Computed values

Within PET-MAD-S 1.6 (machine-learned potential), the (11-20) surface of CsLiHgF6 (space group P312) (8.2 Å film) (remark: doubtful: the cells may differ in a second way, such as a distortion that only some of them made, so their differences needn't come from the stated change) is found to have a specific surface energy of 0.30 J m⁻².
Within PET-OMat-S+D3(BJ) (machine-learned potential), ZnCd3Hg6S4Te6 (space group Pm, monoclinic) is found to have a V/N of 30.3 Å^3/atom.
A (110)-oriented surface of Y8Al (space group I4/mmm, tetragonal) (14.8 Å thick film) was studied in GGA-PBEsol, where its specific surface energy equals 1.07 J m⁻².
A (10-10)-oriented surface of ordered Sn0.25Ge0.75 (space group R-3, rhombohedral) (9.0 Å thick film) was studied in HISS, where its E_vac − E_F equals 4.48 eV.
Within PET-OMat-S (machine-learned potential), MgGaAlS3Te (space group P1, triclinic) is found to have a Voigt–Reuss–Hill shear modulus of 19.51 GPa, a Young's modulus (Voigt–Reuss–Hill average) of 49.59 GPa, a frequency of the highest optical mode at Γ in the computed cell of 416.5 cm^-1, a ν (Hill average) of 0.271, an isotropic aggregate V_P of 4.380 km s⁻¹ and a polycrystalline shear wave velocity of 2.457 km s⁻¹.
A (100)-oriented surface of Nb2Ni (space group I4/mcm, tetragonal) (12.3 Å thick film) was studied in r2SCAN meta-GGA, where its E_vac − E_F equals 3.58 eV.
La3Pt4Ge2Si2 (space group Immm, orthorhombic) was studied in r2SCAN meta-GGA, where its DOS near E_F (about ±0.4 eV) equals 0.598 states/eV per atom.
Within PET-OMat-S (machine-learned potential), WMoCr (space group P3m1, trigonal) is found to have a Voigt–Reuss–Hill shear modulus of 117.5 GPa, a Young's modulus (Voigt–Reuss–Hill average) of 305.8 GPa, an elastic stiffness coefficient c11 of 404.3 GPa, an elastic stiffness coefficient c12 of 176.3 GPa, an elastic stiffness coefficient c13 of 186.8 GPa and an elastic stiffness coefficient c33 of 399.7 GPa.